Within DFT (r2SCAN), Pt₃Rb in Pmmn is found to have an absorption of a small sphere in water (400 to 700 nm) of 13 μm²/μm³ and an absorption of a small sphere in water (700 to 1350 nm) of 2.7 μm²/μm³.

Within DFT (r2SCAN), InMoSn in Fddd is found to have an absorption of a small sphere in water (400 to 700 nm) of 11 μm²/μm³ and an absorption of a small sphere in water (700 to 1350 nm) of 4.9 μm²/μm³.